Calculated properties

2H-MoS₂ (space group P6₃/mmc), (F_S–Hᵢ) defect complex, 2H polytype, at the measured lattice, charge 0, atom: F with 2 Mo at 2.16 Å and 2 S at 2.68 Å, part of the defect by PBEsol ΔSCF on r²SCAN geometries (remark: such values missed their lab check, which had only other elements) → ΔEB(F 1s) relative to F_S (q = -1) 0.67 eV
h-BN (space group P6₃/mmc), Znᵢ, in the growth that favours it most, with chemical potentials relative to the elements of 0 eV for Zn by r²SCAN+rVV10 with HSE06 band edges (remark: a lower state may be missing; not checked against measurements) → formation energy (charge +1, Fermi level at VBM) 1.94 eV, formation energy (charge 0, Fermi level at VBM) 4.70 eV, formation energy (charge -1, Fermi level at VBM) 9.80 eV, formation energy (charge -2, Fermi level at VBM) 15.71 eV, formation energy with the Fermi level at midgap 4.70 eV